First-principles data

Si–H bond cleavage by aqueous H₃PO₄ in Si(OSiH₃)₃-H (a cluster model of the native oxide on Si), 3 further explicit waters, etchant at 1 mol/L, associative path
functional: r2SCAN-D4/SMD//B3LYP-D4
remark: this method missed its lab check; the change with temperature is unreliable
base-10 logarithm of the per-bond Eyring rate in s⁻¹ at 80 °C and an etchant concentration of 1 mol L⁻¹: -1.9
base-10 logarithm of the per-bond Eyring rate in s⁻¹ at 160 °C and an etchant concentration of 1 mol L⁻¹: -1.4

Si-O hydrolysis by H2O (aqueous, HSQ cluster model SiH(OH)₂-OSiH₃), 3 further explicit waters, in pure water, associative path
functional: PBE0-D3(BJ)/SMD//B3LYP-D4
remark: this method missed its lab check; the change with temperature is unreliable
log10 of the Eyring rate constant per bond (s⁻¹) in pure water at 80 °C: 0.2
log10 of the Eyring rate constant per bond (s⁻¹) in pure water at 160 °C: 0.9

cleavage of the Si–O bond in Si(OH)₃-OH by aqueous NH₂O⁻, 3 further explicit waters, etchant at 1 mol/L, associative path
functional: r2SCAN-D4/SMD//B3LYP-D4
remark: this method missed its lab check; the change with temperature is unreliable
base-10 logarithm of the per-bond Eyring rate in s⁻¹ at 80 °C and an etchant concentration of 1 mol L⁻¹: 1.9

NH₃-promoted aqueous Si–F hydrolysis in Si(SiH₃)₃–F (a model cluster for Si after halogen etching), 3 further explicit waters, etchant at 1 mol/L, associative path
functional: LC-ωPBE-D3(BJ)/SMD//B3LYP-D4
remark: this method missed its lab check; the change with temperature is unreliable
base-10 logarithm of the per-bond Eyring rate in s⁻¹ at 80 °C and an etchant concentration of 1 mol L⁻¹: 6.2